| Crystal | Space group | Case | Theory | Result |
|---|---|---|---|---|
| D019 Ir₃Mo | - | Be incorporated on the Ir sublattice, 1/18 substitution | r2SCAN+SOC | DOS near E_F (about ±0.4 eV) 0.611 states/eV per atom |
| As₄NbTe₄V₃ | C2, no. 5 | - | r2SCAN | DOS near E_F (about ±0.4 eV) 0.509 states/eV per atom; spin polarisation near the Fermi level 48.41 %; largest single-site spin moment (m_max) 1.685 μB; mixing enthalpy with respect to Immm NbAsTe and Immm VAsTe -5.731 meV atom⁻¹ |